{"compound": "NiGaCrO4", "space_group": "#91", "method": "HSE06", "computed bandgap energy [eV]": 4.5}